DFT results

* Mg5Rh4In [P4/mmm], neutral Mg interstitial, 40-atom cell, from the pure elements: optB88-vdW (remark: doubtful: it includes the strain energy of another functional's geometry) energy of formation 3.7 eV
* Ag1 Ir1 Sc1 Zr1 [F4̄3m, #216], neutral antisite Zr on the Ag sublattice (Zr_Ag), 32-atom supercell, elemental reference states: r²SCAN energy of formation 0.6 eV
* Mo1 N2 Zr1 [P31m, #157], neutral vacancy on the Mo sublattice (V_Mo) (6-fold site), 36-atom supercell, elemental reference states: r²SCAN energy of formation 3.9 eV
* Rh2 Sr1 Zn2 [I4/mmm, #139], neutral antisite Zn on the Rh sublattice (Zn_Rh) (4-fold site), 30-atom supercell, elemental reference states: r2SCAN+SOC (remark: doubtful: it includes the strain energy of another functional's geometry) energy of formation -0.2 eV
* Cu1 Ge2 Mn1 Y1 [I4̄m2, #119], neutral vacancy on the Cu sublattice (V_Cu), 25-atom supercell, elemental reference states: r²SCAN energy of formation 1.0 eV
* Cd2 Pb3 S5 [C2/m, #12], neutral vacancy on the S sublattice (V_S) (site 2 of 3), 30-atom supercell, elemental reference states: SevenNet-0 (machine-learned potential) energy of formation 1.2 eV
* Co1 Nb1 P1 [P31m, #157], neutral vacancy on the Co sublattice (V_Co), 27-atom supercell, elemental reference states: MACE-MPA-0 (machine-learned potential) energy of formation 1.3 eV
* Mo3ReS5Se3 [Cm], neutral S vacancy (site 1 of 5), 24-atom cell, from the pure elements: HSE (remark: doubtful: it includes the strain energy of another functional's geometry) energy of formation 3.1 eV
* In4NP2As [Amm2], neutral As vacancy, 32-atom cell, from the pure elements: r²SCAN energy of formation 1.3 eV
* Cd6 S2 Se3 Te1 [P3m1, #156], neutral interstitial Se (Seᵢ), 48-atom supercell, elemental reference states: HSE (remark: doubtful: it includes the strain energy of another functional's geometry) energy of formation 1.6 eV
* Ba1 Br2 H2 O7 [C2/c, #15], neutral vacancy on the Br sublattice (V_Br), 24-atom supercell, elemental reference states: SevenNet-0 (machine-learned potential) energy of formation 1.1 eV
* Ga1 Nb6 Pd1 [Pm3̄, #200], neutral antisite Nb on the Ga sublattice (Nb_Ga), 32-atom supercell, elemental reference states: HSE (remark: doubtful: it includes the strain energy of another functional's geometry) energy of formation 0.3 eV